Simulation summary

[PBE0] ordered CaZr0.875Ti0.125F6 in Fm-3m: formation enthalpy = -4.02 eV per atom
[GGA-PBE] ScH2 in Cmce: density ρ = 2.91 g/cc, cohesive energy = 3.39 eV per atom, DOS(E_F) = 0.37 per eV per atom [observed: ScH2 (CaF2 type, Fm-3m): density = 2.851 g/cm³ (298 K)]
[HSE] ordered Mg0.75Zn0.25S in Cmmm: calculated band gap = 2.32 eV
[r2SCAN with spin-orbit coupling in second variation] elpasolite K2NaFeF6: r2SCAN orbital moment on the atom with the largest magnetic moment = 0.008 μ_B